crystal, symmetry, theory, result
CsGdCdTe3, "Cmcm, #63", r2SCAN+rVV10, density of states effective mass for electrons 26 m_0; Nc at 300 K 3.3e+21 cm⁻³; gap to the next-higher conduction band in the same spin channel 0.00 eV; hole eff. mass 0.56 m_0; valence-band density-of-states effective mass 0.82 m_0; NV (300 K) 1.9e+19 cm⁻³
BaSr2MnBr8, "P2/m, #10", r2SCAN+U+rVV10, density of states effective mass for electrons 0.28 m_0; Nc at 300 K 3.7e+18 cm⁻³; gap to the next-higher conduction band in the same spin channel 1.00 eV; energy separation to the opposite-spin conduction band minimum 0.28 eV; hole eff. mass 2.9 m_0; valence-band density-of-states effective mass 2.6 m_0
K2LiAlP2, "Ibam, #72", r2SCAN, density of states effective mass for electrons 0.92 m_0; Nc at 300 K 2.2e+19 cm⁻³; energy separation between the two lowest conduction bands 0.67 eV; hole eff. mass 1.7 m_0; valence-band density-of-states effective mass 3.3 m_0; NV (300 K) 1.5e+20 cm⁻³
Rb2CeAcSe4, "P2/m, #10", r2SCAN+rVV10, density of states effective mass for electrons 16 m_0; Nc at 300 K 1.6e+21 cm⁻³; gap to the next-higher conduction band in the same spin channel 0.00 eV; valence-band density-of-states effective mass 25 m_0; NV (300 K) 3.2e+21 cm⁻³; valence-band separation Ev1 − Ev2 within the VBM spin channel 1.48 eV
RbAg2TeBr8, P-1, r2SCAN+rVV10, density of states effective mass for electrons 4.1 m_0; Nc at 300 K 2.1e+20 cm⁻³; gap to the next-higher conduction band in the same spin channel 1.85 eV; hole eff. mass 3.8 m_0; valence-band density-of-states effective mass 4.9 m_0; NV (300 K) 2.8e+20 cm⁻³
Fr2LiMoBr6, Fm-3m, r2SCAN+U+rVV10, density of states effective mass for electrons 0.99 m_0; Nc at 300 K 2.5e+19 cm⁻³; gap to the next-higher conduction band in the same spin channel 0.30 eV; hole eff. mass 2.6 m_0; valence-band density-of-states effective mass 3.3 m_0; NV (300 K) 1.5e+20 cm⁻³
KIrIO6, "P312, #149", r2SCAN, density of states effective mass for electrons 8.6 m_0; Nc at 300 K 6.4e+20 cm⁻³; gap to the next-higher conduction band in the same spin channel 1.51 eV; energy separation to the opposite-spin conduction band minimum 1.37 eV; hole eff. mass 3.3 m_0; valence-band density-of-states effective mass 2.3 m_0
gamma-glycine (C2H5O2N), P31, r2SCAN+rVV10, density of states effective mass for electrons 2.6 m_0; Nc at 300 K 1.1e+20 cm⁻³; energy separation between the two lowest conduction bands 0.26 eV; hole eff. mass 7.7 m_0; valence-band density-of-states effective mass 20 m_0; NV (300 K) 2.2e+21 cm⁻³
RaBAsO5, "P3_121, #152", r2SCAN, density of states effective mass for electrons 0.47 m_0; Nc at 300 K 8e+18 cm⁻³; energy separation between the two lowest conduction bands 1.54 eV; hole eff. mass 2.3 m_0; valence-band density-of-states effective mass 4.8 m_0; NV (300 K) 2.6e+20 cm⁻³
ordered LiSr0.5Ca0.5Br3, "R3, #146", r2SCAN+rVV10, density of states effective mass for electrons 0.36 m_0; Nc at 300 K 5.4e+18 cm⁻³; energy separation between the two lowest conduction bands 0.76 eV; hole eff. mass 2.8 m_0; valence-band density-of-states effective mass 3.3 m_0; NV (300 K) 1.5e+20 cm⁻³
Ba3EuI8, "I4/mmm, #139", r2SCAN+rVV10, density of states effective mass for electrons 0.34 m_0; Nc at 300 K 4.9e+18 cm⁻³; gap to the next-higher conduction band in the same spin channel 0.35 eV; energy separation to the opposite-spin conduction band minimum 0.15 eV; valence-band density-of-states effective mass 13 m_0; NV (300 K) 1.2e+21 cm⁻³
CaLaGa3S7, "P2_1, #4", r2SCAN, density of states effective mass for electrons 0.73 m_0; Nc at 300 K 1.6e+19 cm⁻³; energy separation between the two lowest conduction bands 0.28 eV; hole eff. mass 1.3 m_0; valence-band density-of-states effective mass 1.4 m_0; NV (300 K) 4.3e+19 cm⁻³